When USrCs2Se4 (space group P2/m) is calculated with r2SCAN+rVV10, the net spin moment is 0.0 μ_B/atom.
We ran r2SCAN+rVV10 on CoMnSe2 (space group P-4m2) and found that its net spin moment is 0.5 μ_B/atom.
When TiUTlTe5 (space group Pmma) is calculated with r2SCAN+rVV10, the net spin moment is 0.0 μ_B/atom.
We ran r2SCAN+rVV10 on K4YU3S8 (space group R-3m) and found that its net spin moment is 0.6 μ_B/atom.
When FeCu4Al5 (space group P4/mmm) is calculated with r2SCAN meta-GGA, the net spin moment is 0.0 μ_B/atom.
When PtNi2Sc8 (space group C2/m) is calculated with r2SCAN meta-GGA, the net spin moment is 0.1 μ_B/atom.
When Pt5Pd2Fe5 (space group C2/m) is calculated with r2SCAN meta-GGA, the net spin moment is 1.5 μ_B/atom.
When PuCdNa2S4 (space group P2/m) is calculated with r2SCAN meta-GGA, the net spin moment is 0.0 μ_B/atom.
When Sn2Sc6O (space group Fm-3m) is calculated with r2SCAN meta-GGA, the net spin moment is 0.5 μ_B/atom.
When Co3Ge4 (space group C2/m) is calculated with r2SCAN meta-GGA, the net spin moment is 0.0 μ_B/atom.
We ran r2SCAN+rVV10 on UBa2LiTe5 (space group Cmc2_1) and found that its net spin moment is 0.0 μ_B/atom.
We ran r2SCAN meta-GGA on AuAg2Ba8 (space group C2/m) and found that its net spin moment is 0.1 μ_B/atom.
We ran r2SCAN meta-GGA on Sc11Ga4Al9 (space group Cmmm) and found that its net spin moment is 0.0 μ_B/atom.
We ran r2SCAN+rVV10 on UAgRbSe3 (space group Cmcm) and found that its net spin moment is 0.3 μ_B/atom.
We ran r2SCAN+U on AcCu3Li4F12 (space group Im-3) and found that its net spin moment is 0.1 μ_B/atom.
We ran r2SCAN meta-GGA on ZnAg2La2 (space group C2/m) and found that its net spin moment is 0.0 μ_B/atom.